Computed values

- Rb6PdGe4Cl24 [C2/m], (11-2) surface: r2SCAN+rVV10 surface energy 0.15 J/m²
- WRe(110) surface [P4/nmm, no. 129]: r²SCAN surface energy 3.24 J/m²
- Zr3Ni2AlN(110) surface [Fd-3m, no. 227], no spin: r²SCAN surface energy 2.15 J/m²
- Mg3CdS4 [Pm-3m], (100) surface: r²SCAN surface energy 0.45 J/m²
- AgHgCdInS4(100) surface [Pc, no. 7]: r2SCAN+rVV10 surface energy 0.49 J/m²
- ScTiPd6(100) surface [Fm-3m, no. 225]: r²SCAN surface energy 1.97 J/m²
- Ca3AgSn3(20-1) surface [C2/m, no. 12]: r²SCAN surface energy 0.55 J/m²
- LiBeP(11-20) surface [R3m, no. 160]: r²SCAN surface energy 0.70 J/m²
- MnFeSi2(111) surface [P21, no. 4]: r²SCAN surface energy 2.03 J/m²
- MgAu2O4(111) surface [C2221, no. 20]: r²SCAN (remark: may be polar) surface energy 1.42 J/m²
- Ba3CaMg5Bi6(31-1) surface [Cm, no. 8]: r²SCAN surface energy 0.36 J/m²
- LiAlSiTe4(211) surface [I-4, no. 82]: r²SCAN surface energy 0.48 J/m²